{"compound": "a C vacancy near the interface of SiO2 on 4H-SiC(1-100)", "system": "0.2 Å into the 4H-SiC from interface 1, at a site bonded to 1 O + 3 Si", "method": "r2SCAN", "remark": "one site in one model; the defect moves or rebonds away from this site; its rebonding leaves an atom further out short of a bond; the same calculation in HSE06 missed its lab check", "Hubbard U of the defect level, U_eff, with q = +1 as the middle charge state [eV]": 1.99, "Hubbard U of the defect level, U_eff, with q = 0 as the middle charge state [eV]": 2.18}